Calculated properties

formula; symmetry; case; theory; remark; result
wurtzite AlN; P63mc, #186; Ca-on-Al substitution complexed with a Hf-on-Al substitution, charge -1, spin 1/2, about C1 symmetry, nucleus: Al with 4 N at 1.80 to 1.91 Å, 5.44 Å from the atom with the most spin; DD-PBE0 on HSE06 geometries; -; "e²qQ/h of ²⁷Al -6.24 MHz; spin-up minus spin-down electron count in the atom's Voronoi cell 0.007 electrons"
alpha-Al2O3; R-3c; Zr on Al's site next to interstitial H, charge -2, spin 1, about C3 symmetry, nucleus: Al with 6 O at 1.84 to 1.98 Å, 4.77 Å from the atom with the most spin, mean of 3 alike; DD-PBE0 on HSE06 geometries; the sign means little, as η is near 1; e²qQ/h of ²⁷Al 2.36 MHz